{"formula": "PdCeSb2", "sg": "P4/nmm", "case": "V_Pd (q = 0) center, 32-atom supercell", "xc": "DFT-r2SCAN", "mean outward NN displacement Δr around the defect [Å]": -0.107, "maximum host-atom displacement [Å]": 0.114}
{"formula": "BaAg2CuF8", "sg": "I-4", "case": "neutral Ag vacancy (4-fold site), 24-atom cell", "xc": "DFT-r2SCAN", "mean outward NN displacement Δr around the defect [Å]": 0.074, "maximum host-atom displacement [Å]": 0.565}
{"formula": "Ta3WCo8", "sg": "P3m1", "case": "neutral Ta vacancy (next to 12 Co and 4 Ta), 36-atom cell", "xc": "DFT-PBEsol", "mean outward NN displacement Δr around the defect [Å]": -0.035, "maximum host-atom displacement [Å]": 0.270}
{"formula": "Sn2IrRhBa", "sg": "P4/nmm", "case": "Ir_Rh (q = 0) center, 30-atom supercell", "xc": "DFT-r2SCAN", "mean outward NN displacement Δr around the defect [Å]": 0.004, "maximum host-atom displacement [Å]": 0.005}
{"formula": "ordered Cs0.25Rb0.25K0.5Cl", "sg": "P2/m", "case": "V_Cl (q = 0) center (next to 1 Cs, 3 K and 2 Rb), 32-atom supercell", "xc": "DFT-r2SCAN", "mean outward NN displacement Δr around the defect [Å]": 0.042, "maximum host-atom displacement [Å]": 0.082}
{"formula": "Mn4MoV", "sg": "F-43m", "case": "v_V (q = 0) center, 24-atom supercell", "xc": "DFT-r2SCAN", "mean outward NN displacement Δr around the defect [Å]": -0.034, "maximum host-atom displacement [Å]": 0.083}
{"formula": "Ga2Sc4CN", "sg": "P-3m1", "case": "V_Sc (q = 0) center (next to 3 C), 32-atom supercell", "xc": "DFT-r2SCAN", "mean outward NN displacement Δr around the defect [Å]": 0.160, "maximum host-atom displacement [Å]": 0.276}
{"formula": "Zn5Y2Si", "sg": "P2_1/m", "case": "V_Zn (q = 0) center (5-fold site), 32-atom supercell", "xc": "DFT-r2SCAN", "mean outward NN displacement Δr around the defect [Å]": -0.013, "maximum host-atom displacement [Å]": 0.165}
{"formula": "Pb7S5Se2", "sg": "I4/mmm", "case": "neutral S vacancy (site 3 of 3), 28-atom cell", "xc": "DFT-PBEsol", "mean outward NN displacement Δr around the defect [Å]": -0.048, "maximum host-atom displacement [Å]": 0.151}
{"formula": "V3Ti", "sg": "Fm-3m", "case": "neutral vanadium on the Ti site, 32-atom supercell", "xc": "DFT-r2SCAN", "mean outward NN displacement Δr around the defect [Å]": -0.090, "maximum host-atom displacement [Å]": 0.090}
{"formula": "CuPtLa2Mg4", "sg": "Amm2", "case": "La_Mg (q = 0) center (next to 2 Cu, 5 La, 4 Mg and 1 Pt), 32-atom supercell", "xc": "DFT-r2SCAN", "mean outward NN displacement Δr around the defect [Å]": 0.067, "maximum host-atom displacement [Å]": 0.118}
{"formula": "ordered Sn0.25Si0.75", "sg": "P3m1", "case": "V_Sn (q = 0) center (site 2 of 3), 36-atom supercell", "xc": "DFT-r2SCAN", "mean outward NN displacement Δr around the defect [Å]": -0.494, "maximum host-atom displacement [Å]": 0.617}
{"formula": "Mo4ZrY", "sg": "F-43m", "case": "V_Y (q = 0) center, 24-atom supercell", "xc": "DFT-r2SCAN", "mean outward NN displacement Δr around the defect [Å]": -0.029, "maximum host-atom displacement [Å]": 0.033}
{"formula": "AuCu3Al2", "sg": "C2/c", "case": "neutral Al vacancy, 48-atom cell", "xc": "DFT-r2SCAN", "mean outward NN displacement Δr around the defect [Å]": -0.034, "maximum host-atom displacement [Å]": 0.137}
{"formula": "Cu9Sc2Ca", "sg": "C2/m", "case": "Sc_Cu (q = 0) center (site 3 of 3), 36-atom supercell", "xc": "DFT-r2SCAN", "mean outward NN displacement Δr around the defect [Å]": 0.083, "maximum host-atom displacement [Å]": 0.190}
{"formula": "Ta3NbV2C6", "sg": "P4mm", "case": "neutral V vacancy (site 2 of 2), 48-atom cell", "xc": "DFT-r2SCAN", "mean outward NN displacement Δr around the defect [Å]": 0.046, "maximum host-atom displacement [Å]": 0.165}
{"formula": "Ti3Mn8Al", "sg": "P3m1", "case": "neutral Ti vacancy (next to 1 Al, 12 Mn and 3 Ti), 36-atom cell", "xc": "DFT-r2SCAN", "mean outward NN displacement Δr around the defect [Å]": -0.026, "maximum host-atom displacement [Å]": 0.152}
{"formula": "AgPd2Y5", "sg": "Fmmm", "case": "V_Ag (q = 0) center, 32-atom supercell", "xc": "DFT-r2SCAN", "mean outward NN displacement Δr around the defect [Å]": 0.034, "maximum host-atom displacement [Å]": 0.314}
{"formula": "Pt2Ru3", "sg": "I4/mmm", "case": "Ru_Pt (q = 0) center, 25-atom supercell", "xc": "DFT-r2SCAN", "mean outward NN displacement Δr around the defect [Å]": -0.029, "maximum host-atom displacement [Å]": 0.038}
{"formula": "Mo3TiSe3Te5", "sg": "P1", "case": "V_Te (q = 0) center (site 1 of 5), 24-atom supercell", "xc": "r2SCAN+rVV10", "mean outward NN displacement Δr around the defect [Å]": -0.068, "maximum host-atom displacement [Å]": 0.083}
{"formula": "Al2GaIn4As7", "sg": "R3m", "case": "V_As (q = 0) center (site 2 of 7), 42-atom supercell", "xc": "DFT-r2SCAN", "mean outward NN displacement Δr around the defect [Å]": -0.148, "maximum host-atom displacement [Å]": 0.852}
{"formula": "ZrSnCl6", "sg": "R-3", "case": "Sn_Zr (q = 0) center, 32-atom supercell", "xc": "DFT-PBEsol", "mean outward NN displacement Δr around the defect [Å]": -0.001, "maximum host-atom displacement [Å]": 0.014}
{"formula": "Cu3Pd4Pt", "sg": "Pmma", "case": "Cu_Pt (q = 0) center, 32-atom supercell", "xc": "DFT-r2SCAN", "mean outward NN displacement Δr around the defect [Å]": -0.027, "maximum host-atom displacement [Å]": 0.072}
{"formula": "Ge5Si7", "sg": "P2", "case": "V_Ge (q = 0) center (site 3 of 3), 48-atom supercell", "xc": "DFT-r2SCAN", "mean outward NN displacement Δr around the defect [Å]": -0.254, "maximum host-atom displacement [Å]": 0.426}